KBrCl6 (C2/m) | PBEsol | lattice parameter a 7.824 angstrom | b 11.39 angstrom | cell length c 5.738 angstrom | D_calc 2.294 g/cc | avg. NN distance r_NN 2.313 angstrom | interaxial angle β in the conventional cell 110.0 degrees
ordered Mg0.5Cd0.5TlF3 (P4/mmm), under an applied pressure of 3 GPa | GAM | electron effective mass 0.50 mₑ
MnRhCoAl (P-43m) | PBEsol | V/N 12 Å³/atom
Cu2ZnSiSSe3 (Cm), Cm order with 50% unlike pairs | HSE06 | energy relative to the Cm ordering with 67% unlike pairs 0.485 meV/atom